Formula	Symmetry	Method	Result	measured
Fe<sub>3</sub>Al<sub>2</sub>Ge<sub>3</sub>	P-4n2	LDA	D<sub>calc</sub> 7.24 g/cm^3	-
Mn<sub>2</sub>GaC MAX phase	P6<sub>3</sub>/mmc	PBE	D<sub>calc</sub> 7.17 g/cm^3; formation energy ΔE<sub>cp</sub> relative to the most competing phases -31 meV per atom; cohesive energy of the solid 4.71 eV/atom; DOS at E<sub>F</sub> 0.59 per eV per atom	density = 6.96 g/cm³ (theoretical density from lattice parameters)
Cu<sub>2</sub>Se	Cmcm	r2SCAN	D<sub>calc</sub> 6.40 g/cm^3; cohesive energy of the solid 3.52 eV/atom; DOS at E<sub>F</sub> 0.034 per eV per atom	Cu2Se (cubic, Fm-3m): density = 6.749 g/cm³ (303 K); Cu2Se (phase not stated): cohesive energy = 3.34 eV per atom (heats of formation)
BPS4	I222	r²SCAN+rVV10	D<sub>calc</sub> 2.17 g/cm^3; cohesive energy of the solid 4.05 eV/atom	density = 2.12 g/cm³ (α, orthorhombic, calculated from measured lattice parameters, X-ray)
Ni(OH)<sub>2</sub>	R-3m	r²SCAN+rVV10	D<sub>calc</sub> 3.99 g/cm^3; formation energy ΔE<sub>cp</sub> relative to the most competing phases 17 meV per atom; cohesive energy of the solid 4.17 eV/atom	Ni(OH)2 (β, P-3m1): density = 3.97 g/cm³
MgBe<sub>2</sub>H<sub>6</sub>	I4/mcm	r2SCAN	D<sub>calc</sub> 1.16 g/cm^3; formation energy ΔE<sub>cp</sub> relative to the most competing phases 69 meV per atom; cohesive energy of the solid 2.67 eV/atom	-
CsYS<sub>2</sub>	R-3m	r²SCAN+rVV10	D<sub>calc</sub> 4.14 g/cm^3; formation energy ΔE<sub>cp</sub> relative to the most competing phases -109 meV per atom; cohesive energy of the solid 5.00 eV/atom	-
PtAl<sub>3</sub>	Pm-3n	PBE	D<sub>calc</sub> 7.41 g/cm^3; cohesive energy of the solid 4.47 eV/atom; DOS at E<sub>F</sub> 0.32 per eV per atom	-
LiCoMnO<sub>4</sub>	Imma	PBE+U	D<sub>calc</sub> 4.55 g/cm^3	-
NaB<sub>2</sub>AsO<sub>6</sub>	C2/c	r2SCAN	D<sub>calc</sub> 4.32 g/cm^3; formation energy ΔE<sub>cp</sub> relative to the most competing phases 151 meV per atom; cohesive energy of the solid 5.30 eV/atom	-
LuCo3Ge2	P6/mmm	r2SCAN	D<sub>calc</sub> 9.86 g/cm^3; formation energy ΔE<sub>cp</sub> relative to the most competing phases 82 meV per atom; cohesive energy of the solid 4.71 eV/atom; DOS at E<sub>F</sub> 0.39 per eV per atom	-
Tl3OBr	Pm-3m	r²SCAN+rVV10	D<sub>calc</sub> 8.45 g/cm^3; cohesive energy of the solid 2.79 eV/atom; DOS at E<sub>F</sub> 0.321 per eV per atom	-
Ni<sub>3</sub>Fe<sub>2</sub>GeO<sub>8</sub>	R-3m	r²SCAN+U	D<sub>calc</sub> 5.68 g/cm^3; formation energy ΔE<sub>cp</sub> relative to the most competing phases 15 meV per atom	-
CaCu2Si2	I4/mmm	r2SCAN	D<sub>calc</sub> 4.62 g/cm^3; formation energy ΔE<sub>cp</sub> relative to the most competing phases -35 meV per atom; cohesive energy of the solid 4.27 eV/atom; DOS at E<sub>F</sub> 0.29 per eV per atom	-
CsCo<sub>2</sub>Bi<sub>2</sub>	I4/mmm	r2SCAN	D<sub>calc</sub> 8.27 g/cm^3; formation energy ΔE<sub>cp</sub> relative to the most competing phases 329 meV per atom; cohesive energy of the solid 2.83 eV/atom; DOS at E<sub>F</sub> 0.58 per eV per atom	-
Ti<sub>3</sub>Zn<sub>2</sub>B<sub>5</sub>	Cmcm	PBE	D<sub>calc</sub> 5.35 g/cm^3; formation energy ΔE<sub>cp</sub> relative to the most competing phases 46 meV per atom; cohesive energy of the solid 5.72 eV/atom; DOS at E<sub>F</sub> 0.27 per eV per atom	-